{"formula": "BeSe", "sg": "P-3m1", "xc": "HSE06", "calculated electronic band gap of a single layer [eV]": 3.96}